LiNi$_2$Sn in Fm-3m, #225, +1% biaxial strain in the (110) plane / PET-OMAD-S (machine-learned potential) / total energy per atom referenced to zero strain: 1.561 meV/atom / avg. in-plane stress (+ = tension): 1.895 GPa
Ru$_6$Ir in P-3m1, #164, +1.6% biaxial strain in the (10-10) plane, other dimensions held / SevenNet-0 (machine-learned potential) / total energy per atom referenced to zero strain: 12.87 meV/atom / avg. in-plane stress (+ = tension): 8.806 GPa
CaF$_2$ (calcium difluoride) in P4$_2$/mnm, #136, +3.6% biaxial strain in the (001) plane / LDA / total energy per atom referenced to zero strain: 11.87 meV/atom / avg. in-plane stress (+ = tension): 3.869 GPa
Pt$_3$Ni$_3$Al$_2$ in Pmmm, #47, +0.8% biaxial strain in the (001) plane / PET-OMat-S (machine-learned potential) / total energy per atom referenced to zero strain: 1.256 meV/atom / avg. in-plane stress (+ = tension): 1.857 GPa
InAlPAs in P3m1, -2.4% biaxial strain in the (0001) plane, other dimensions held / PET-OMAD-S (machine-learned potential) / total energy per atom referenced to zero strain: 14.54 meV/atom / avg. in-plane stress (+ = tension): -4.212 GPa
AuSn$_4$ in Ccce, #68, +1.2% uniaxial strain along [001] / LDA (remark: doubtful) / total energy per atom referenced to zero strain: 0.979 meV/atom
ordered Hf$_{0.5}$Zr$_{0.5}$Se$_2$, isolated sheet, +1.6% biaxial strain in its plane / PET-OMat-S (machine-learned potential) / total energy per atom referenced to zero strain: 4.876 meV/atom / mean in-plane stress (σ$_{xx}$ + σ$_{yy}$)/2 (negative in compression): 1.138 N/m
ordered Zr$_{0.5}$Ti$_{0.5}$N in P-6m2, #187, +0.75% biaxial strain in the (0001) plane / PET-OMAD-S (machine-learned potential) / total energy per atom referenced to zero strain: 2.019 meV/atom / avg. in-plane stress (+ = tension): 4.047 GPa
GeSi$_2$O$_6$ in C222, #21, +1% biaxial strain in the (001) plane, other dimensions held / PET-OMat-S (machine-learned potential) / total energy per atom referenced to zero strain: 2.252 meV/atom / avg. in-plane stress (+ = tension): 2.390 GPa
Ge$_4$Si$_3$C in Cm, #8, -2.4% biaxial strain in the (001) plane / PET-MAD-S 1.6 (machine-learned potential) / total energy per atom referenced to zero strain: 12.41 meV/atom / avg. in-plane stress (+ = tension): -4.591 GPa
PbSnSeTe in P4/mmm, #123, +2.4% shear strain between [110] and [001] / LDA / total energy per atom referenced to zero strain: 0.964 meV/atom / shearing stress (τ): 0.443 GPa
low quartz (silicon(IV) oxide), +2% uniaxial strain along [0001], other dimensions held / MACE-MPA-0 (machine-learned potential) / total energy per atom referenced to zero strain: 1.540 meV/atom / stress along the uniaxial loading direction (positive for tension): 1.844 GPa
BiTaO4 in I41/amd, -2% uniaxial strain along [001] / PET-OMAD-S+D3(BJ) (machine-learned potential) / total energy per atom referenced to zero strain: 3.895 meV/atom / stress along the uniaxial loading direction (positive for tension): -4.094 GPa
Pb2STe in C2/m, +3% uniaxial strain along [001] / PBEsol / total energy per atom referenced to zero strain: 4.390 meV/atom / stress along the uniaxial loading direction (positive for tension): 1.640 GPa
LaLuAl$_2$O$_6$ in I-42m, #121, +2% uniaxial strain along [110] / MACE-MPA-0 (machine-learned potential) / total energy per atom referenced to zero strain: 2.955 meV/atom / stress along the uniaxial loading direction (positive for tension): 4.383 GPa
ordered MoS$_{0.5}$Te$_{1.5}$ in P3m1, #156, +2% biaxial strain in the (0001) plane, other dimensions held / rev-vdW-DF2 / total energy per atom referenced to zero strain: 9.576 meV/atom / avg. in-plane stress (+ = tension): 3.177 GPa
Zn$_2$PBr, isolated sheet, -0.75% uniaxial strain along a shortest lattice vector / PBEsol / total energy per atom referenced to zero strain: 0.395 meV/atom / σ$_{2D}$ (uniaxial, tensile positive): -0.414 N/m
Rb$_2$MnSe$_2$ in Ibam, #72, -1.2% biaxial strain in the (100) plane / PET-OMat-S (machine-learned potential) / total energy per atom referenced to zero strain: 1.002 meV/atom / avg. in-plane stress (+ = tension): -0.395 GPa
ZnGeAs$_2$ (zinc germanium diarsenide) in R3m, #160, +5.4% shear strain between [1-100] and [0001] / r²SCAN / total energy per atom referenced to zero strain: 6.555 meV/atom / shearing stress (τ): 1.643 GPa
CaZnO$_2$ in P3m1, #156, +2% biaxial strain in the (0001) plane, other dimensions held / rigid-ion Morse (force field) / total energy per atom referenced to zero strain: 8.380 meV/atom / avg. in-plane stress (+ = tension): 5.673 GPa
A15 Nb3Pt in Pm-3n, -2% uniaxial strain along [110] / PET-OMat-S (machine-learned potential) / total energy per atom referenced to zero strain: 4.375 meV/atom / stress along the uniaxial loading direction (positive for tension): -4.079 GPa
ScCu2InO4 in P2/m, -0.5% biaxial strain in the (001) plane / PBE / total energy per atom referenced to zero strain: 0.506 meV/atom / avg. in-plane stress (+ = tension): -0.929 GPa
Ga$_3$As$_2$Sb in P3m1, #156, +1% biaxial strain in the (0001) plane / PBE / total energy per atom referenced to zero strain: 1.704 meV/atom / avg. in-plane stress (+ = tension): 1.153 GPa
Nb$_3$Co$_3$Ge$_2$Si in P-62m, #189, -3% biaxial strain in the (10-10) plane, other dimensions held / PET-OMat-S (machine-learned potential) / total energy per atom referenced to zero strain: 37.26 meV/atom / avg. in-plane stress (+ = tension): -15.12 GPa
SeS$_2$ (selenium disulphide) in C2, #5, +2% biaxial strain in the (010) plane, other dimensions held / LDA / total energy per atom referenced to zero strain: 4.312 meV/atom / avg. in-plane stress (+ = tension): 2.077 GPa
CsCu$_2$Br$_3$ in Cmcm, #63, +0.5% uniaxial strain along [010] / PET-OMAD-S (machine-learned potential) / total energy per atom referenced to zero strain: 0.018 meV/atom / stress along the uniaxial loading direction (positive for tension): 0.041 GPa
3C-SiC in F-43m, -3% biaxial strain in the (111) plane / EDIP (force field) / total energy per atom referenced to zero strain: 31.04 meV/atom / avg. in-plane stress (+ = tension): -16.59 GPa
ordered Sc$_{0.6}$In$_{0.2}$Al$_{0.2}$N in R3m, #160, +3.6% biaxial strain in the (0001) plane, other dimensions held / LDA / total energy per atom referenced to zero strain: 44.89 meV/atom / avg. in-plane stress (+ = tension): 17.68 GPa
ordered Si$_{0.625}$Ge$_{0.375}$ in P-43m, #215, -2.25% uniaxial strain along [110] / Tersoff (force field) / total energy per atom referenced to zero strain: 4.762 meV/atom / stress along the uniaxial loading direction (positive for tension): -3.191 GPa
ordered Hf$_{0.5}$Zr$_{0.5}$O$_2$ in Pmmn, #59, -0.8% biaxial strain in the (001) plane / MACE-MPA-0 (machine-learned potential) / total energy per atom referenced to zero strain: 2.504 meV/atom / avg. in-plane stress (+ = tension): -4.398 GPa
WO3 in Pm-3m, -4.5% uniaxial strain along [001], other dimensions held / PBEsol / total energy per atom referenced to zero strain: 67.39 meV/atom / stress along the uniaxial loading direction (positive for tension): -37.02 GPa
Ru$_3$HgC in Pm-3m, #221, -3% uniaxial strain along [110] / PET-OMat-S (machine-learned potential) / total energy per atom referenced to zero strain: 11.46 meV/atom / stress along the uniaxial loading direction (positive for tension): -9.038 GPa